Compound & Space group & Functional & Bulk modulus [GPa] & experimental value \\
\hline
CsBaNbS$_4$ & P2$_1$/m & r2SCAN+rVV10 & 12 & - \\
Eu$_7$Cl$_2$F$_{12}$ & P-6 & r²SCAN & 72 & - \\
Sr2PdH6 & I4/mmm & r²SCAN & 58 & - \\
V$_2$MoCr & R-3m & r²SCAN & 148 & - \\
TiNb$_3$Mn$_8$ & Cm & r²SCAN & 96 & - \\
NdCl3·6H2O & P2/c & r2SCAN+rVV10 & 26 & - \\
ZnMnSe$_2$ & P3m1 & r²SCAN & 58 & Zn0.5Mn0.5Se (alloy): bulk modulus = 55 GPa (ultrasonic) \\
Hf$_5$Ru$_6$In & Immm & r²SCAN & 208 & - \\
Sc$_2$Te$_5$O$_{13}$ & P-1 & r2SCAN+rVV10 & 55 & - \\
Cu$_2$Cr$_3$HfS$_8$ & Pmna & r²SCAN & 93 & - \\
Nb2PS10 & P21212 & r2SCAN+rVV10 & 17 & - \\
ZrTe$_4$ & P4/mcc & r2SCAN+rVV10 & 31 & - \\